DFT results

vacant O site near the interface of the HfO₂/SiO₂ stack on the (001) face of Si, 1.1 Å into the amorphous HfO2 from interface 2, the first interface of SiO2 with HfO2, total charge 0, reaction: the O vacancy + H2 → 2 H on its cations by r2SCAN (remark: one path at one site in one model; the H2 is bound to the site; a doubtful saddle; no saddle lies above both ends; not checked against measurements) -> ΔETS vs. neutral site + H₂(g) 0.70 eV
oxygen vacancy near the a-Al₂O₃/a-InGa₃Zn₂O₈ interface, 0.7 Å into the amorphous Al2O3 from interface 1, total charge 0, reaction: the O vacancy + H2 → 2 H on its cations by RPBE (remark: one path at one site in one model; not checked against measurements) -> ΔETS vs. neutral site + H₂(g) 1.73 eV, final-state energy relative to the isolated neutral site and gas-phase H₂ -0.19 eV
oxygen vacancy near the a-HfO₂/a-In₃GaZn₂O₈ interface, 2.9 Å into the amorphous In3GaZn2O8 from interface 1, total charge 0, reaction: the O vacancy + H2 → 2 H on its cations by r2SCAN (remark: one path at one site in one model; not checked against measurements) -> ΔETS vs. neutral site + H₂(g) 2.06 eV, final-state energy relative to the isolated neutral site and gas-phase H₂ 0.90 eV
V_O near the Al₂O₃/Ge(001) interface, 0.4 Å into the amorphous Al2O3 from interface 1, the upper (001) face of Ge against Al2O3, total charge 0, reaction: among the atoms of the O vacancy + H2, a step that breaks Ge-H, Ge-H and Al-O and forms Ge-H, Ge-H, Ge-O, O-Al, Al-O and Al-H by RPBE (remark: one path at one site in one model; a more direct path may be much lower; not checked against measurements) -> ΔETS vs. neutral site + H₂(g) 1.91 eV
an O vacancy near the interface of amorphous HfO2 on amorphous Al2O3, 0.1 Å into the amorphous Al2O3 from interface 1, total charge 0, reaction: the O vacancy + H2 → 2 H on its cations by RPBE (remark: one path at one site in one model; more than one step, with one saddle converged; a lower spin state wasn't relaxed; not checked against measurements) -> ΔETS vs. neutral site + H₂(g) 1.07 eV
an O vacancy near the interface of SiO2 on Si0.75Ge0.25(001) strained to Si, 2.0 Å into the amorphous SiO2 from interface 1, total charge 0, reaction: Si-Si + H2 → Si-H + H-Si by r2SCAN (remark: one path at one site in one model; may include a change elsewhere in the stack; not checked against measurements) -> ΔETS vs. neutral site + H₂(g) 2.01 eV, final-state energy relative to the isolated neutral site and gas-phase H₂ -0.35 eV
O vacancy near the interface of a-Al₂O₃ on In₂O₃(001) in the bixbyite (Ia-3) structure, 7.3 Å into the bixbyite In2O3 from interface 1, total charge 0, reaction: the O vacancy + H2 → 2 H on its cations by HISS (remark: one path at one site in one model; an end point may not be fully relaxed; may include a change elsewhere in the stack; not checked against measurements) -> ΔETS vs. neutral site + H₂(g) 1.89 eV, final-state energy relative to the isolated neutral site and gas-phase H₂ 0.18 eV
an O vacancy near the interface of amorphous Al2O3 on amorphous SiO2, 6.1 Å into the amorphous SiO2 from interface 1, total charge 0, reaction: among the atoms of Si-Si + H2, a step that breaks H-H and forms Si-H and Si-H by HSE06 (remark: one path at one site in one model; a more direct path may be much lower; may include a change elsewhere in the stack; not checked against measurements) -> ΔETS vs. neutral site + H₂(g) 1.03 eV
regular homopolar Si-Si bond near the Si₄O₅N₂/Si(001) interface, 0.1 Å into the amorphous Si4O5N2 from interface 2, total charge 0, reaction: Si-Si + H2 → Si-H + H-Si by RPBE (remark: one path at one site in one model; more than one step, with one saddle converged; not checked against measurements) -> ΔETS vs. neutral site + H₂(g) 2.50 eV
unbroken, regular Si-O bond in the vicinity of the a-SiO₂-on-a-InGaZnO₄ interface (model no. 2), 2.1 Å into the amorphous SiO2 from interface 1, total charge 0, reaction: Si-O + H2 → Si-H + H-O by HISS (remark: one path at one site in one model; may include a change elsewhere in the stack; not checked against measurements) -> ΔETS vs. neutral site + H₂(g) 2.77 eV, final-state energy relative to the isolated neutral site and gas-phase H₂ 1.87 eV
oxygen vacancy near the a-HfO₂/a-InGaZn₄O₇ interface, 0.9 Å into the amorphous InGaZn4O7 from interface 2, total charge 0, reaction: the O vacancy + H2 → 2 H on its cations by HISS (remark: one path at one site in one model; an end point may not be fully relaxed; more than one step, with one saddle converged; not checked against measurements) -> ΔETS vs. neutral site + H₂(g) 1.19 eV
oxygen vacancy (V_O) in the vicinity of the Al₂O₃/GaN(0001) interface, 2.7 Å into the amorphous Al2O3 from interface 1, the Ga face, (0001), of GaN against Al2O3, total charge 0, reaction: the O vacancy + H2 → 2 H on its cations by r2SCAN+rVV10 (remark: one path at one site in one model; not checked against measurements) -> ΔETS vs. neutral site + H₂(g) 0.87 eV, final-state energy relative to the isolated neutral site and gas-phase H₂ -0.88 eV